DFT results

Q: What does HSE06 give for an O vacancy with extra NH, near the a-ZrO2/a-Al2O3 interface (0.1 Å into the a-Al2O3 from interface 1) (remark: one site in one model; includes a wider rearrangement of the stack; a lower structure may be missing; not checked against measurements)?
A: The passivation energy E_pass with N2 and H2 molecules as atom reservoirs, negative for exothermic, at mid-gap EF of amorphous ZrO2 is -0.21 eV and the passivation energy by reaction with NH3 and release of H2, negative if exothermic, Fermi level at midgap of amorphous ZrO2 is 0.90 eV.

Task: estimate the HSE06 result for a regular C-C bond with added NH near the interface of SiO2 on the polar faces of 4H-SiC (model 4) (depth 1.1 Å in the 4H-SiC, SiO2 on Si-face (0001), interface 1) (remark: one site in one model; a lower structure may be missing; the defect moves or rebonds away from this site; not checked against measurements).
Answer: passivation reaction energy (negative if exothermic) exchanging atoms with N2 molecules and H2 molecules (Fermi level at mid-gap of 4H-SiC) 0.10 eV and passivation reaction energy (negative if exothermic) from NH3, releasing H2 (Fermi level at mid-gap of 4H-SiC) 1.21 eV